{"formula": "bare W(100) surface", "case": "one impact of a neutral 25 eV He atom, θ = 0°, trajectory passing 1.86 Å from one outermost W and 1.99 Å from a second outermost W, substrate at 0 K", "xc": "PBEsol molecular dynamics", "remark": "not checked against measurements; the slab relaxed to another structure in this functional; one trajectory, not a mean", "maximum depth d_max of He below the topmost host atom (negative above it) [Å]": 3.73, "peak recoil energy among slab atoms [eV]": 1.64}
{"formula": "clean rutile TiO₂ (110) surface", "case": "ordered monolayer of the sulfonic acid C10H5F17O3S (R-SO3H → RSO3* + H*, R = 1H,1H,2H,2H-perfluorodecyl, H* on a surface anion), grafting density 3.49 molecules/nm², 2 per simulation cell", "xc": "optB88-vdW on rev-vdW-DF2 geometries", "remark": "this kind of calculation missed its lab check; sensitive to the slab's thickness; such changes were mostly too negative", "Φ_coated − Φ_uncoated (step in E_vac at zero band bending) [eV]": 1.12}
{"formula": "GaN(10-10) with NH₂ and H coadsorbed one per site on all first-layer Ga and N atoms respectively", "case": "band of the Ga-N stretch of NH2 bonded to Ga (2 modes per cell) at the reacting site before the step N-H* + SiMe3(NMe2) → N-SiMe3* + HNMe2, supercell cross-section 1.0 nm²", "xc": "rev-vdW-DF2", "⟨d⟩ of the stretching bonds [Å]": 1.904}
{"formula": "amorphous Ga2O3", "case": "O atom (neighbours Ga at 1.79 Å (which has 4 O), Ga at 1.84 Å (4 O)), defect-free, quenched sample 6, 1 eV broadening, energy scale calibrated to ZnO's measured peak", "xc": "r²SCAN with a full core hole", "remark": "such values missed their lab check; a learned potential made the glass", "onset energy of the oxygen K-edge NEXAFS spectrum at the 0.25 Mb level [eV]": 531.79, "E_centroid (O K-edge XAS, 528–548 eV) [eV]": 538.21, "E_peak of the O K-edge absorption (single peak) [eV]": 533.5}
{"formula": "amorphous oxide of In and Ga in the atomic ratio 1:5", "case": "H atom (neighbours Ga at 1.61 Å (which has 5 O); nearest O at 2.61 and 2.73 Å) at an O vacancy holding one H (charge 0; as H on metal; the missing O was bonded to 3 Ga; nearest metals Ga at 2.1 Å, Ga at 2.3 Å, Ga at 2.5 Å, Ga at 3.2 Å and In at 3.4 Å)", "xc": "LAK on r²SCAN geometries", "remark": "not checked against measurements; a learned potential made the glass; this form is never the stable one in HSE06", "isotropic part of the ¹H hyperfine tensor [MHz]": 3.1, "¹H A-tensor principal value (smallest by absolute value) [MHz]": 2.2, "A_mid(¹H) (hyperfine principal value of intermediate magnitude) [MHz]": 2.2, "A_max(¹H) (hyperfine principal value of largest magnitude) [MHz]": 5.0}
{"formula": "intergranular diffusion of Zr along the Σ9 (221)[1-10] symmetric tilt boundary in fcc Cu", "xc": "DFT (r2SCAN)", "remark": "this method missed its lab check", "ΔE_sub of Zr relative to the most stable Zr state there [eV]": 0.20, "relative energy of the substitutional Zr–vacancy pair on Cu sites, referenced to the most stable Zr state there [eV]": 0.00, "relative energy of the Zr interstitial or interstitialcy, referenced to the most stable Zr state there [eV]": 1.00}
{"formula": "GaAlSb₂", "sg": "P-4m2", "case": "ruthenium on the aluminum site (RuAl), chemically ordered alloy", "xc": "hybrid DFT (HSE06)", "remark": "a charge may not be stable", "minimum stable charge q_min [e]": -2}
{"formula": "SiO2", "sg": "P41212", "case": "α-cristobalite structure, in tension along [001], other stresses relaxed", "xc": "RPBE", "remark": "past the first instability in r2SCAN", "true stress at 45% elongation [GPa]": 49.3, "true stress at 46.2% elongation [GPa]": 48.7, "true stress at 47.5% elongation [GPa]": 47.2, "true stress at 48.8% elongation [GPa]": 45.9, "true stress at 50% elongation [GPa]": 44.3}
{"formula": "SiH₂I₂ adsorbed on silicon-terminated PtSi(011) (lattice axes b < a < c) with a precoverage of 6.3 I per nm²", "case": "cell cross-section 1.58 nm^2", "xc": "rev-vdW-DF2", "remark": "this method missed its lab check on clean surfaces; the surface itself rearranges", "binding energy to the surface (negative if bound) [eV]": -0.42}
{"formula": "monoclinic zirconium oxide", "sg": "P2₁/c", "case": "palladium on the zirconium site (PdZr), charge +1, spin 1/2, about C1 symmetry, nucleus: O with 1 Pd at 2.00 Å and 2 Zr at 2.36 to 2.39 Å, with the most spin", "xc": "hybrid DFT (HSE06)", "remark": "a lower, rearranged state exists", "principal component of A(¹⁷O) with the smallest absolute value [MHz]": 65.4, "¹⁷O HFC principal value Aii (second largest in magnitude) [MHz]": 76.7, "¹⁷O HFC principal value Aii (greatest in magnitude) [MHz]": -311, "A_iso^core(¹⁷O) [MHz]": 113}
{"formula": "reaction Ru(C6H6)(tmm)* → Ru(CH2C(CH)CH2)(C6H6)* + H* on Ru(0001) precovered with 10.1 H per nm²", "case": "1.59 nm² cell, tmm: trimethylenemethane", "xc": "harmonic transition-state theory on rev-vdW-DF2", "remark": "this method missed its lab check on clean surfaces' barriers; the search may have missed a lower arrangement of the layer; may be too fast, as any rise to the separated fragments isn't counted", "log10 of the forward rate constant in s⁻¹ at 200 °C": 7.8, "log10 of the forward rate constant in s⁻¹ at 300 °C": 8.7, "log10 of the forward rate constant in s⁻¹ at 400 °C": 9.3}
{"formula": "gas-phase dissociative ionization e⁻ + Hf(NMe2)3(O2CH) → Hf(NMe2)2(O2CH)⁺ + NMe2 + 2 e⁻", "xc": "r²SCAN-D4//ωB97X-D3(BJ)", "remark": "not checked against measurements", "thermodynamic threshold (T = 0 K) [eV]": 9.08}
{"formula": "amorphous In-Ga oxide (In:Ga = 2:1)", "case": "O atom (neighbours Ga at 1.97 Å (which has 4 O), Ga at 2.10 Å (5 O), In at 2.12 Å (6 O), In at 2.23 Å (7 O); 1.89 Å from the defect) at an O vacancy (charge +2; the missing O was bonded to 2 In and 1 Ga; nearest metals Ga at 2.0 Å, In at 2.3 Å, In at 2.5 Å, Ga at 2.7 Å and In at 3.0 Å)", "xc": "DFT (r2SCAN)", "remark": "such values missed their lab check; a learned potential made the glass", "¹⁷O quadrupole coupling constant (C_Q) [MHz]": 1.67, "EFG tensor asymmetry": 0.77}
{"formula": "monoclinic P21/c Hf₀.₅Zr₀.₅O₂ co-doped with Al (3.12%) and P (3.12%) on the cation sublattice", "case": "no applied stress, one SQS realization with cell contents Hf₁₅Zr₁₅AlPO₆₄", "xc": "DFT (PBEsol)", "remark": "not checked against measurements", "calculated VBM–CBM gap (counting any defect levels) [eV]": 3.70}
{"formula": "V_N–S pair near the Al₂O₃/GaN(0001) heterointerface", "case": "Al₂O₃/GaN interface 1, gallium-polar (0001) orientation of the GaN, 1.5 Å into the GaN", "xc": "DFT (r2SCAN)", "remark": "one site in one model; the defect moves or rebonds away from this site; includes a wider rearrangement of the stack; not checked against measurements", "energy gain on capture of a free S atom (positive if bound) without change of the charge state +1 [eV]": 4.36, "Eb vs. free S atom (EF = Ev + Eg/2 in GaN, > 0 if bound) [eV]": 4.36, "binding energy with respect to free atomic sulfur for a Fermi level at the GaN conduction-band edge (positive means favourable) [eV]": 4.36}
{"formula": "monoclinic HfO2", "sg": "P21/c", "case": "Sn on Hf's site next to Ta on Hf's site, charge 0, spin 1/2, about C1 symmetry, nucleus: O with 1 Ta at 2.10 Å, 2 Hf at 2.14 to 2.23 Å and 1 Sn at 2.41 Å, 2.41 Å from the atom with the most spin", "xc": "r²SCAN on HSE06 geometries", "remark": "this charge is never the stable one; the sign means little, as η is near 1", "oxygen-17 quadrupole coupling constant (QCC) [MHz]": 1.00}
{"formula": "4H-carborundum", "case": "cadmium on the carbon site (CdC), 4H polytype, 1×10²⁰ cm⁻³ neutral defects on hexagonal C sites, 2 unpaired electrons each, within the RTA at 300 K", "xc": "PBEsol (partly with r²SCAN force constants) + T-matrix and Boltzmann transport", "remark": "the same calculation in r2SCAN missed its lab check; leaves out scattering by the defect's spin or reorientation; from a small supercell, whose images affect the defect strongly", "phonon frequency f_50 at 50% of the accumulated κph [THz]": 4.1, "cutoff phonon mean free path for 50% accumulation of κ_lat [nm]": 200}
{"formula": "Ge(100)-(2×1), with one H on each dimer atom", "case": "etch step (*Ge)2(*GeH)GeH + H2O(g) → (*Ge)2GeH(OH) + *GeH2 (H2O breaking the Ge-Ge dimer bond), 1.28 nm² cell", "xc": "rev-vdW-DF2//r²SCAN+rVV10", "remark": "not checked against measurements", "adsorption energy ΔE_ads of the unreacted species (more negative = more strongly bound) [eV]": -0.23}
{"formula": "In-Ga-Zn oxide (amorphous, 1:1:2 metal atomic ratio)", "case": "Ga atom (bonded to 4 O; 3.98 Å from the defect) at an O vacancy holding one H (charge +1; as H on metal; the missing O was bonded to 1 In and 2 Zn; nearest metals Zn at 1.9 Å, Zn at 1.9 Å, In at 2.8 Å, Ga at 3.2 Å and Ga at 3.4 Å)", "xc": "DFT (r2SCAN)", "remark": "such values missed their lab check; a learned potential made the glass", "gallium-71 quadrupolar coupling C_Q [MHz]": 11.9, "EFG tensor asymmetry": 0.75}
{"formula": "β-trisilicon tetranitride", "sg": "P6₃/m", "case": "complex formed by aluminum on the silicon site and hydrogen at an interstitial site (Al_Si–Hᵢ), spin magnetic moments of 0 and 1 μB in charge states 0 and -1, respectively, metastable in charge state -1", "xc": "DFT (r2SCAN)", "remark": "one charge is never the lowest (negative U); one charge would lose its carrier to a band; from an extrapolated curve; such values missed their lab check", "structural relaxation energy of the q = -1 state from the atomic positions of the q = 0 state [eV]": 1.21, "S (q = -1, from the q = 0 geometry)": 22}
{"formula": "titanium trialuminide (TiAl₃)", "sg": "I4/mmm", "case": "niobium diffusing by the vacancy mechanism, begun from Nb on an Al site and an Al vacancy, lowest pair configuration with Nb relocated to an Ti site", "xc": "PBEsol on r²SCAN geometries", "remark": "the same calculation in r2SCAN missed its lab check", "activation energy of diffusion at a fixed vacancy concentration [eV]": 0.98}
{"formula": "zircon-type hafnium orthosilicate", "case": "complex formed by fluorine on the oxygen site and phosphorus on the silicon site (FO–PSi), charge -1, spin 1/2, about C1 symmetry, nucleus: O with 1 P at 1.70 Å and 2 Hf at 2.11 to 2.16 Å, 1.7 Å from the atom with the most spin", "xc": "r²SCAN on HSE06 geometries", "remark": "this charge is never the stable one", "oxygen-17 quadrupole coupling constant (QCC) [MHz]": -3.03, "net spin within the atom's Voronoi cell [electrons]": 0.119}
{"formula": "cubic Y2O3", "sg": "Ia-3", "case": "Cu on Y's site, charge +2, spin 1, on the Y site with 6 O at a mean 2.28 Å, about C1 symmetry, nucleus: O with 4 Y at 2.18 to 2.39 Å, 2.76 Å from the atom with the most spin", "xc": "PBEsol on HSE06 geometries", "remark": "a lower, rearranged state exists", "Fermi contact hyperfine coupling a_iso of ¹⁷O [MHz]": -6.05, "¹⁷O dipolar hyperfine coupling T (A∥ = a_iso + 2T) [MHz]": -9.76, "oxygen-17 quadrupole coupling constant (QCC) [MHz]": -1.94, "net spin within the atom's Voronoi cell [electrons]": 0.149}
{"formula": "reaction TiCpCl3* + SiCl3* → TiCpCl2* + SiCl4* on Si/Ti-terminated Ti5Si3(0001)", "xc": "harmonic transition-state theory on optB88-vdW//rev-vdW-DF2", "remark": "the same calculation in rev-vdW-DF2 missed its lab check on barriers; the program warned about an electronic state; an adsorbate's ring lies on the surface, and has nearly left its metal; close to its periodic image, so may depend on the cell's size; only an estimate, as no saddle converged", "base-10 logarithm of the per-site reverse rate constant in s⁻¹ at 300 °C and unit coverages": -2.9}